Calculations on a complex of a potassium interstitial defect and an aluminum substitutional on silicon in α-quartz SiO2 (charge +1, spin 1/2, about C1 symmetry, nucleus: O with 1 Si at 1.67 Å and 1 Al at 1.79 Å, with the most spin) with HSE06 (remark: HSE06, which gave the structure, may spread the hole too far) yield a ¹⁷O A-tensor eigenvalue of smallest magnitude of 45.7 MHz, an oxygen-17 hyperfine interaction tensor eigenvalue with the middle absolute value of 46.0 MHz, a ¹⁷O principal hyperfine coupling constant (largest in magnitude) of -231 MHz and an A_iso^core(¹⁷O) of 77.4 MHz.

Calculations on O-doped 3C-SiC (F-43m) with 6.25% of the Si sites substituted (3.0×10²¹ cm⁻³) (periodic neutral dopants on C2v sites, pristine r2SCAN cell, no SOC) with HSE06 on r²SCAN geometries (remark: not checked against measurements) yield a change in VBM energy due to doping, with the host atom cores as reference of -0.014 eV, a Bloch character retained by the valence band edge of 75 %, a percentage contribution of oxygen to the valence band maximum (VBM) of 3.9 %, a minority-minus-majority spin splitting of the valence band maximum (VBM) of 0.017 eV, a ΔE_CBM (doped minus undoped, host cores aligned) of 0.423 eV and a band-unfolding weight of the CBM state of 85 %.

With HSE06, we obtain for interstitial H near the interface of HfO2 on GaAs(110) (1.9 Å into the GaAs from interface 2, the lower (110) face of GaAs against HfO2, bonded to 1 As + 1 Ga at charge +1, bonded to 1 Ga at charge -1) (remark: one site in one model) a net spin magnetic moment in charge state 0 of 1 Bohr magnetons, a shortest bond length of the H atom, to Ga, charge state 0 of 1.697 Å, a net atomic charge on the H atom from IAO population analysis, charge state 0 of -0.08 e and a maximum Hirshfeld spin moment on a single atom (As), charge state 0 of 0.32 Bohr magnetons.

With detailed balance with unit sticking on r²SCAN+rVV10//rev-vdW-DF2, we obtain for Al(C2H5)2(hfac) adsorbed on Al/Cu-terminated η2-CuAl(001) (axes b < c < a) (hfac: hexafluoroacetylacetonate) (remark: the same calculation in rev-vdW-DF2 missed its lab check on binding energies) a base-10 logarithm of the desorption rate constant in s⁻¹ at 200 °C of -12.7, a base-10 logarithm of the desorption rate constant in s⁻¹ at 300 °C of -7.0 and a base-10 logarithm of the desorption rate constant in s⁻¹ at 400 °C of -3.0.